Simulation summary

[PBEsol] Fe2Ni3Cu [#123], -0.75% biaxial strain parallel to (110): ε_⊥ (normal to the (110) plane) = 0.962 %
[HSE06] K2CdSiTe4 [#121], +3% biaxial strain parallel to (110): ε_⊥ (normal to the (110) plane) = -1.781 %
[r2SCAN] YMn2Co2 [#139], -1% biaxial strain parallel to (110) (remark: doubtful): ε_⊥ (normal to the (110) plane) = 0.764 %
[HSE06] W3MoO12 [#107], +1% biaxial strain parallel to (110): ε_⊥ (normal to the (110) plane) = -0.744 %
[r2SCAN] CaPdBN [P4/nmm], +1% biaxial strain in the (110) plane: ε_⊥ (normal to the (110) plane) = -0.475 %
[r2SCAN] Sr2Zn4Ga3Sn [#115], -1.2% biaxial strain parallel to (110): ε_⊥ (normal to the (110) plane) = 1.049 %
[PBEsol] TmMn2Ge2 [#139], +3% biaxial strain parallel to (110): ε_⊥ (normal to the (110) plane) = -1.357 %
[PBEsol] Fe7Pd9 [#139], +1% biaxial strain parallel to (110) (remark: not the ground state): ε_⊥ (normal to the (110) plane) = -0.913 %
[HSE06+D3] C24H20Si [P-421c], -0.5% biaxial strain in the (110) plane: ε_⊥ (normal to the (110) plane) = -0.334 %
[HSE06] zircon ScVO4, +3% biaxial strain parallel to (110): ε_⊥ (normal to the (110) plane) = -3.453 %
[PBEsol] Mn7Pd9 [I4/mmm], -1.2% biaxial strain in the (110) plane (remark: not the ground state): ε_⊥ (normal to the (110) plane) = 1.353 %
[r2SCAN] RhCo3Ni2Ga6 [#139], +3% biaxial strain parallel to (110): ε_⊥ (normal to the (110) plane) = -3.425 %
[r2SCAN] Y2SeO6 [#121], -1% biaxial strain parallel to (110): ε_⊥ (normal to the (110) plane) = 0.757 %
[r2SCAN] ZrSiS [#129], -1% biaxial strain parallel to (110): ε_⊥ (normal to the (110) plane) = 0.447 %
[r2SCAN] TaPd7 [#139], -1.5% biaxial strain parallel to (110): ε_⊥ (normal to the (110) plane) = 1.415 %
[PBEsol] Mn3CoGa4 [#123], +1% biaxial strain parallel to (110): ε_⊥ (normal to the (110) plane) = -0.990 %